Calculated properties

LDA predicts that Ti2ZnAl3 in P2/m has an electronic density of states near the Fermi level (within about 0.4 eV) of 0.515 states/eV per atom.